clean C54 TiSi2(001) surface, surface Ti atom (bonded to 6 Si, and to O and C of the adsorbate; level with the adsorbate-free surface's top heavy atom) beside reacted CoCp(CO)2 (split into C5H5Co (on Si and Ti), CO (on Ti) and CO (on Si and Ti)), surface concentration Γ = 0.64 nm⁻² by r2SCAN ΔSCF on r2SCAN+rVV10 geometries (remark: its lab check passed, but had no case like this; the thin slab distorts; the surface is metastable, as it has a lower form; other products may be lower) -> ΔEB(Ti 2p3/2) relative to the substrate line 0.66 eV, initial-state contribution to the Ti 2p3/2 core-level shift relative to the substrate peak 0.90 eV, final-state component of the Ti 2p3/2 CLS (referenced to the substrate line) -0.24 eV
bare TiN(100), surface Ti atom (bonded to 5 N, and to Si of the adsorbate; level with the adsorbate-free surface's top heavy atom) beside the adsorbed product of the step SiMe2(NMe2)2 → SiMe2(NMe2)* + NMe2*, coverage 0.86 per nm² by PBEsol ΔSCF on r2SCAN+rVV10 geometries (remark: its lab check passed, but had no case like this; the product may have lower forms) -> ΔEB(Ti 2p3/2) relative to the substrate line -0.05 eV